DFT results

Mg₂Pt₈As (magnesium platinum arsenide) in No. 123; r2SCAN (remark: metallic, and in good metals electrons carry most of the heat); bulk over shear modulus: 2.63; longitudinal sound speed: 4.33 km/s; transverse sound speed: 2.18 km/s; mean sound speed: 2.44 km/s; Debye temperature: 290 K; minimum lattice thermal conductivity: 0.77 W/(m K)
Cu₆In intermetallic in No. 148; r2SCAN (remark: metallic, and in good metals electrons carry most of the heat); bulk over shear modulus: 4.80; longitudinal sound speed: 4.35 km/s; transverse sound speed: 1.76 km/s; mean sound speed: 1.99 km/s; Debye temperature: 252 K; minimum lattice thermal conductivity: 0.79 W/(m K)